compound & system & functional & remark & O K-edge absorption cross section at the 1st of 3 peaks [Mb] & oxygen K-edge photoabsorption cross section at peak 2 of 3 [Mb] & absolute height of the 3rd of 3 oxygen K-edge absorption peaks [Mb] \\
\hline
amorphous InGaZnO4 of low density (5.53 g/cm³) & O atom (of a hydroxyl; neighbours Zn at 2.05 Å (which has 4 O), In at 2.16 Å (6 O), In at 2.57 Å (6 O); H at 0.968 Å; 0.97 Å from the defect) at interstitial H (charge +1; as a hydroxyl; nearest metals Zn at 2.4 Å, In at 2.6 Å, In at 2.7 Å, Ga at 2.9 Å and In at 3.4 Å), 1 eV broadening, energy scale calibrated to ZnO's measured peak & r²SCAN with half a core hole & not checked against measurements; a learned potential made the glass; includes a lasting rearrangement of the glass & 1.12 & 0.79 & 0.96 \\
amorphous indium gallium oxide with an atomic In:Ga ratio of 2:1 & O atom (neighbours Ga at 1.86 Å (which has 4 O), In at 2.10 Å (5 O), In at 2.14 Å (6 O)), pristine, quenched model 8, 1 eV broadening, energies calibrated against the measured ZnO peak & r²SCAN with a full core hole & not checked against measurements; a learned potential made the glass & 1.16 & 0.79 & 0.33 \\
amorphous gallium zinc oxide with an atomic Ga:Zn ratio of 2:1 & O atom (neighbours Ga at 1.84 Å (which has 4 O), Ga at 1.87 Å (4 O), Ga at 1.88 Å (4 O)), pristine, quenched model 1, 1 eV broadening, energies calibrated against the measured ZnO peak & r²SCAN with a full core hole & not checked against measurements; a learned potential made the glass & 1.38 & 1.14 & 0.47 \\
a-InGaZnO (In:Ga:Zn = 2:3:1) & O atom (neighbours Ga at 1.84 Å (which has 4 O), Ga at 1.97 Å (4 O), In at 2.20 Å (5 O), In at 2.29 Å (6 O)), pristine, quenched model 6, 1 eV broadening, energies calibrated against the measured ZnO peak & LAK with a full core hole on r²SCAN geometries & not checked against measurements; a learned potential made the glass & 1.21 & 1.17 & 0.40 \\